Simulation summary

vacant O site near the amorphous Al2O3/monolayer WSe2 interface, 4.3 Å from interface 2 in a-Al2O3, coordinated by 3 Al by HISS (remark: one site in one model; a metastable level in HSE06; the same calculation in HSE06 missed its lab check) => +1/0 transition energy above the valence-band top of single-layer WSe2 1.42 eV